With r²SCAN, we obtain for a Zn atom (bonded to 5 O; 3.51 Å from the defect) at an O vacancy holding two H (charge +2; as one H on metal and a hydroxyl; the missing O was bonded to 2 In and 2 Zn; nearest metals Zn at 1.8 Å, In at 2.1 Å, In at 2.4 Å, Zn at 3.0 Å and Ga at 3.4 Å) in amorphous phase of In-Ga-Zn-O with 1:1:2 cation stoichiometry (remark: not checked against measurements; a learned potential made the glass; without the cell's charged background, about 0.2 eV higher per unit of positive charge; with the core hole its sign may differ) a Zn 1s XPS binding energy shift (initial-state approximation) referenced to the mean of all Zn sites in the defect-free film of -0.19 eV and a change in the atom's initial-state Zn 1s binding energy on introducing the defect of 0.07 eV. With transition-state theory on rev-vdW-DF2//r2SCAN+rVV10, we obtain for the reaction BuPO3H2 → O2P(OH)Bu* + H* (by O-H scission, with the H going to the surface's N; BuPO3H2 = butylphosphonic acid) on bare cubic TaN(100), distorted (10 Pa gas pressure, 1.54 nm² cell) (remark: this method missed its lab check on sticking probabilities; a structure isn't fully relaxed; an upper limit; its electronic state is in doubt; no saddle was found; the adsorbed molecule has all but reacted; the ideal slab's distortion is peculiar to this cell) a log10 of the net rate per site in s⁻¹ at 150 °C, ignoring competing reactions of 4.3, a log10 of the net rate per site in s⁻¹ at 250 °C, ignoring competing reactions of 4.3, a log10 of the net rate per site in s⁻¹ at 350 °C, ignoring competing reactions of 4.3 and a log10 of the net rate per site in s⁻¹ at 450 °C, ignoring competing reactions of 4.1. With ωB97M-V//r2SCAN+rVV10, we obtain for the reaction La* + 3 Cl* + PMe3(g) → La vacancy + LaCl3(PMe3)(g) at a top La atom (originally bonded to 8 Cl) on LaCl3(10-10) slab (A = 1.96 nm² per surface cell) (remark: not checked against measurements) a total reaction energy per atom removed of 4.19 eV. Calculations on the reaction Si-O + H2O → Si-OH + H-O of one molecule with one Si-O bond in amorphous phase of CaMgSi2O6 (at one 1.61 Å bond picked for a low transition state, with the attacked Si bonded to 4 O, and the leaving O to 1 Si and 3 Ca at angles of 94°, 105° and 136° to the bond, at the transition state) with r2SCAN+rVV10 (remark: a learned potential made the glass; other bonds change too; the highest of 2 saddles; the attacked bond doesn't fully break) yield an atoms-in-molecules (AIM) charge on the Si undergoing attack of 3.19 e, a Bader effective charge of the departing O atom of -1.50 e, a Bader effective charge of the O atom originating from the molecule of -1.39 e and a Bader charge on the transferred H atom of 0.67 e. Calculations on the gas-phase dissociative ionization e⁻ + Hf(NMe2)3(OiPr) → Hf(NMe2)2(OiPr)⁺ + NMe2 + 2 e⁻ with r2SCAN-D4//ωB97X-D3(BJ) (remark: not checked against measurements) yield a thermochemical reaction threshold ΔE(0 K) of 9.22 eV. With transition-state theory on r2SCAN+rVV10, we obtain for the reaction [C2H5O]* + Hf(OtBu)4 → OtBu* + [C2H5O]Hf(OtBu)3 (Hf(OtBu)4 = tetrakis(tert-butoxo)hafnium) at a full inhibitor layer of ethanol (bound by EtOH + OH* → C2H5O* + H2O; 5.9 per nm²) on a-HfO2 with an OH site density of 6.7 sites/nm² (10 Pa gas pressure, 1.19 nm² cell) (remark: not checked against measurements; crowded by its periodic images; from a constrained structure, not a true saddle; in the adsorbed product the ligand only bridges to the surface; one patch of a glass that a learned potential made; the constraint may raise the top; the separated products may be too high; with estimated vibrations) a log10 of the net rate per site in s⁻¹ at 150 °C, ignoring competing reactions of -31.6, a log10 of the net rate per site in s⁻¹ at 250 °C, ignoring competing reactions of -27.1 and a log10 of the net rate per site in s⁻¹ at 350 °C, ignoring competing reactions of -24.1. Calculations on a surface Ti atom (bonded to 8 Si, and to F of the adsorbate; 0.1 Å above the adsorbate-free surface's top heavy atom) beside reacted WF6 (split into F4W (on Si and Ti), F (on Si and Ti) and F (on Ti)) on clean C54 TiSi2(001) surface (areal coverage of 0.64 per square nanometer) with r2SCAN ΔSCF on r2SCAN+rVV10 geometries (remark: its lab check passed, but had no case like this; the thin slab distorts; the surface is metastable, as it has a lower form; other products may be lower) yield a Ti 2p3/2 binding energy shift relative to the substrate peak of 0.81 eV, an initial-state contribution to the Ti 2p3/2 core-level shift relative to the substrate peak of 1.08 eV and a final-state relaxation term in BE(Ti 2p3/2) − BE(substrate Ti 2p3/2) of -0.27 eV. Calculations on the reaction O-SiMe3* + O3 → O-SiMe2(CH2-OOOH)* (oxidant's insertion; following O-H* + SiMe3(NMe2) → O-SiMe3* + HNMe2; the grafted Si is bonded to one O of the surface) on hydroxylated (101) surface of α-cristobalite SiO2, 4.9 OH nm⁻², all single silanols (lateral cell area of 1.63 nm²) with HSE06-D3(BJ)//r2SCAN+rVV10 (remark: not checked against measurements) yield an E_ads of the unreacted molecule (negative = bound) of -0.25 eV, an E(product) − E(separated reactants) of -2.00 eV and a reaction energy at the most stable site found, from separated reactants to product of -2.17 eV. With r2SCAN with HSE06 band edges, we obtain for a B dopant on a Zr site in ordered Hf0.5Zr0.5O2 in P-1 (ordered alloy, Δμ_B = 0 eV and Δμ_Zr = 0 eV relative to the elemental phases) (remark: not checked against measurements) a ΔE_f(q = +3) with the Fermi energy at the VBM of 4.85 eV, a ΔE_f(q = +2) with the Fermi energy at the VBM of 5.86 eV, a ΔE_f(q = +1) with the Fermi energy at the VBM of 6.91 eV, a ΔE_f(q = -1) with the Fermi energy at the VBM of 8.28 eV and a defect formation energy at mid-gap of 5.59 eV. With ωB97M-V//r2SCAN+rVV10 with a CCSD(T) cluster correction, we obtain for the etch step (*Si)SiF3 + HCl(g) → *SiH + SiClF3(g) (HCl breaking the last Si-Si back bond; once the site has reacted with 2 HF) on dimer-reconstructed Si(100)-(2×1) surface with each dimer atom capped by one H (A = 1.18 nm² per surface cell) (remark: not checked against measurements; a better way to the gas may need less; other bonds change too; the product probably lies well above its usual form) an E_des(product) of 0.38 eV. Calculations on interstitial H in amorphous In-Zn-O with an In/Zn atomic ratio of 1/2 (N = 156 atoms, sample 5, E_F − E_CBM = 0, with respect to ½H2) with HSE (remark: a learned potential made the glass; not checked against measurements) yield a min. E_f over sites (charge state +1) of -1.29 eV and an E_form at the most stable site (q = -1, hydride only for q = -1) of 1.05 eV. Calculations on the gas-phase dissociative electron attachment e⁻ + SnEtCl2 → SnEtCl⁻ + Cl with B2GP-PLYP-D3(BJ)//ωB97X-D3(BJ) (remark: not checked against measurements) yield a thermochemical reaction threshold ΔE(0 K) of 1.35 eV.